Ag9 Cu1 (Pmmm) by r2SCAN → resistivity times mean free path along worst axis 9.42 ×10⁻¹⁶ Ω m²
Ir7 Mg4 Sb6 (Im-3m) by r2SCAN → mean Bader charge (Mg) 1.66 e, mean Bader charge (Ir) -1.11 e, mean Bader charge (Sb) 0.19 e
La1 Mn3 O12 Rh4 (Im-3) by HSE06 → calculated least direct gap 2.35 eV
rhombohedral alite (tricalcium silicate) by HSE06 → calculated band gap 4.82 eV
Ag2 Ba8 Rh3 (C2/m) by r2SCAN → electrons outside the atoms per formula unit 0.11
Na2MnNp2S6 (C2/m) by r²SCAN shifted to the HSE06 gap → calculated onset above band gap 0.02 eV, onset of direct absorption at 10 per μm 2.16 eV, direct absorption at 589 nm 2.4 per μm, efficiency of an ideal solar cell 0.5 μm thick by direct absorption 20.6 %
Au1 O1 Zr3 (Cmcm) by r2SCAN → energy of formation -1.45 eV/atom
aluminum selenite (P63/m) by r2SCAN → gap slope with pressure -7.4 meV/GPa, calculated gap slope with log volume 0.30 eV, calculated least direct gap slope with log volume -0.20 eV, hydrostatic bulk modulus 40.1 GPa
Cu1 Ir2 Ti3 (Cmmm) by r2SCAN → field gradient Vzz (Cu) -3.87 ×10²¹ V/m², field gradient's asymmetry (Cu) 0.19, quadrupole coupling size (Cu) 20.6 MHz, highest NQR line (Cu) 10.4 MHz
Au2 Hf1 Pt1 (Pmmn) by r2SCAN → mean Bader charge (Hf) 1.98 e, mean Bader charge (Pt) -0.90 e, mean Bader charge (Au) -0.54 e
Sn9 Sr1 Y2 (P4/mmm) by r2SCAN → reflectance (450 nm) 72 %, reflectance (550 nm) 75 %, reflectance (633 nm) 78 %, reflectance (650 nm) 78 %
Al2 Ga2 La1 Y1 (P-3m1) by r2SCAN → electrons per atom (filled shells, Ga 4s) 1.0, band centre from the Fermi level (filled shells, Ga 4s) -6.88 eV, electrons per atom (filled shells, Ga 4p) 2.5, band centre from the Fermi level (filled shells, Ga 4p) -2.30 eV, electrons per atom (filled shells, Al 3p) 2.2, band centre from the Fermi level (filled shells, Al 3p) -2.53 eV
Bi1 Sb1 Zr4 (I4mm) by r2SCAN → resistivity times mean free path along worst axis 33.0 ×10⁻¹⁶ Ω m²
Mg7 Sc2 (P-31m) by r2SCAN → log moment slope with log volume 1.70, hydrostatic bulk modulus 42.1 GPa
Ga3 Hf3 Nb2 (P63/mcm) by r2SCAN → mean interband ε2 from 800 to 2500 nm 31
H5 Li1 Mg1 Na2 (Cmc21) by r²SCAN + spin-orbit coupling → r2SCAN gap with the coupling 3.28 eV